Simulation summary

Task: estimate the DFT (r2SCAN) result for HfS2 in P-3m1 (element: S).
Answer: S vacancy formation energy E_vac at the surface 4.34 eV

Q: What does r²SCAN+rVV10 give for Bi₃SbS₆ in P2₁/m, monoclinic (element: S, face: (0 1 0))?
A: The S vacancy formation energy E_vac at the surface is 0.92 eV.

Task: estimate the r²SCAN+rVV10 result for β-SnS in Cmcm.
Answer: S vacancy formation energy E_vac at the surface 2.29 eV

Q: What does r²SCAN+rVV10 give for GeSiS₃ in P2₁/c, monoclinic?
A: The S vacancy formation energy E_vac at the surface is 2.06 eV.

Q: What does r²SCAN+rVV10 give for Ca₂In₂S₅ in P-3m1, trigonal?
A: The S vacancy formation energy E_vac at the surface is 3.01 eV.

Q: What does r²SCAN+rVV10 give for grumiplucite (Bi2HgS4) in C2/m?
A: The S vacancy formation energy E_vac at the surface is 1.26 eV.

Task: estimate the r²SCAN+rVV10 result for TiS₃ in P2₁/m, monoclinic.
Answer: S vacancy formation energy E_vac at the surface 0.35 eV